Calculated properties

## tetragonal Ca2MgGeN (No. 123)
optB86b-vdW results
ΔH_f: -0.8 eV atom⁻¹

## trigonal Ca2AlGaSn2H2 (No. 156)
MACE-MPA-0 (machine-learned potential) results
ΔH_f: -0.4 eV atom⁻¹

## rhombohedral ZrGeO4 (No. 166)
r2SCAN+rVV10 results
remark: doubtful: it includes the strain energy of another functional's geometry
ΔH_f: -2.5 eV atom⁻¹

## monoclinic CdClI (No. 12)
r2SCAN+rVV10 results
ΔH_f: -1.2 eV atom⁻¹

## Hf2TiAl3C2 (P3m1)
RPA@PBEsol results
remark: doubtful: it includes the strain energy of another functional's geometry
ΔH_f: -0.1 eV atom⁻¹

## ScAs (P63/mmc)
revTPSS results
ΔH_f: -1.4 eV atom⁻¹
experiment: ScAs (Fm-3m): formation enthalpy -268 kJ/mol (298 K)

## trigonal TaMoS2Te2 (No. 156)
r2SCAN+D3(BJ) results
ΔH_f: -0.6 eV atom⁻¹

## cubic Li2BeSn (No. 216)
r2SCAN results
ΔH_f: -0.2 eV atom⁻¹

## tetragonal Pb3GeS2SeTe (No. 107)
SCAN+rVV10 results
remark: doubtful: it includes the strain energy of another functional's geometry
ΔH_f: -0.4 eV atom⁻¹

## rhombohedral InAl4N2As3 (No. 160)
r2SCAN results
ΔH_f: -0.5 eV atom⁻¹

## orthorhombic KAg3F6 (No. 65)
r2SCAN+D3(BJ) results
remark: doubtful: it includes the strain energy of another functional's geometry
ΔH_f: -1.6 eV atom⁻¹

## trigonal Co2AlSn2 (No. 164)
MACE-MPA-0 (machine-learned potential) results
ΔH_f: -0.2 eV atom⁻¹

## HfNi2Sb (Fm-3m)
SevenNet-0 (machine-learned potential) results
ΔH_f: -0.4 eV atom⁻¹

## hexagonal FeCoSn (No. 194)
r2SCAN results
ΔH_f: 0.2 eV atom⁻¹

## trigonal Ba2SrZr2TiO9 (No. 164)
SevenNet-0 (machine-learned potential) results
ΔH_f: -3.2 eV atom⁻¹

## rhombohedral PbHfS3 (No. 148)
vdW-DF2 results
remark: doubtful: it includes the strain energy of another functional's geometry
ΔH_f: -1.4 eV atom⁻¹

## rhombohedral Ni2CuAl4 (No. 160)
BEEF-vdW results
ΔH_f: -0.2 eV atom⁻¹

## trigonal In3LaAs2 (No. 164)
LDA results
ΔH_f: -0.4 eV atom⁻¹

## tetragonal ScNiC2 (No. 129)
PET-OMat-S (machine-learned potential) results
ΔH_f: -0.3 eV atom⁻¹

## monoclinic BaPd2S4 (No. 11)
mBEEF results
remark: doubtful: it includes the strain energy of another functional's geometry
ΔH_f: -1.0 eV atom⁻¹

## tetragonal YPb2 (No. 141)
PBEsol results
ΔH_f: -0.2 eV atom⁻¹
experiment: YPb2 (phase not stated): formation enthalpy -111.7 kJ/mol, or -0.3859 eV/atom (direct isoperibol calorimetry)

## rhombohedral BaCaBiBr (No. 166)
HSE06 results
remark: doubtful: it includes the strain energy of another functional's geometry
ΔH_f: -1.6 eV atom⁻¹

## orthorhombic TiSe3 (No. 63)
r2SCAN+rVV10 results
remark: doubtful: it includes the strain energy of another functional's geometry
ΔH_f: -1.0 eV atom⁻¹

## orthorhombic BaSrMg5Hg5 (No. 47)
BEEF-vdW results
remark: doubtful: it includes the strain energy of another functional's geometry
ΔH_f: -0.2 eV atom⁻¹